Within r²SCAN, the point defect Sb_Ge (site 1 of 2) in SnGe2SiO8 in No. 44 (1 in 6) is found to have a substitution energy of 2.64 eV.
The point defect Ga_Sn in ZrSnS4 in No. 156 (1 in 4) was studied in PBE+D3(BJ), where its substitution energy equals 0.83 eV.